Computed values

## a free-standing (100) film of 8 cation layers cut from tetragonal (P42/nmc) ZrO2, indexed on a 3.6 × 3.6 × 5.2 Å cell, with 1 × (3 O replaced by 2 N) on each face per 37 Å² cell
r²SCAN on r²SCAN+rVV10 geometries results
remark: not checked against measurements; it may have no barrier to the lower form; only metastable
surface energy per unit area (mean of both faces, relative to the crystal and free NH3 and H2O at 0 K): 3.4 J m-2
relative energy ΔE with the bulk m-phase (P21/c) and isolated NH₃ and H₂O at 0 K as reference states: 1083.4 meV per cation
absolute difference in E_vac between the top and bottom surfaces: 0.00 eV

## freestanding (111)-oriented monoclinic HfO₂ (P21/c) thin film with a thickness of 5 cation layers, 4 substitutional (NH)_O per 49 Å² of each surface
r²SCAN+rVV10 results
remark: not checked against measurements
surface energy per unit area (mean of both faces, relative to the crystal and free NH3 and H2O at 0 K): 3.1 J m-2
relative energy ΔE with the bulk m-phase (P21/c) and isolated NH₃ and H₂O at 0 K as reference states: 951.2 meV per cation
E(products) − E(reactants) per O replaced by NH when the bare slab reacts with NH₃ and liberates H₂O: 1.066 eV

## freestanding (001)-oriented Hf₀.₅Zr₀.₅O₂ thin film 6 cation layers thick, cut from the ferroelectric orthorhombic Pca2_1 phase, polar axis c, Hf and Zr in alternate planes, with 1 × (O replaced by N on the positive face and O replaced by F on the negative face) per 26 Å² cell
r²SCAN+rVV10 results
remark: not checked against measurements
surface energy per unit area (mean of both faces, relative to the crystal and free HF and NH3 and H2O at 0 K): 2.5 J m-2
energy relative to the bulk monoclinic (P21/c) phase and free HF and NH3 and H2O at 0 K: 738.8 meV per cation
polymorph energy of the bulk from which the slab was cut, measured from the monoclinic (P21/c) bulk: 39.3 meV per cation
vacuum level of the positively polarized surface relative to the negatively polarized surface: 0.43 eV